DFT results

Task: estimate the PBEsol on HSE06 geometries result for the vacancy–H complex (V_{As}–H_{i}) in ZB gallium(III) arsenide (charge +1, spin 1/2, about Cs symmetry, nucleus: As with 4 Ga at 2.44 to 2.46 Å, 2.46 Å from the atom with the most spin) (remark: this charge is never the stable one; the isotropic part lacks core polarization; in a test radical the isotropic part was over 25% off the all-electron value).
Answer: isotropic hyperfine coupling to arsenic-75 83.7 MHz and ⁷⁵As dipolar hyperfine coupling A_dip (A∥ = A_iso + 2A_dip) 19.4 MHz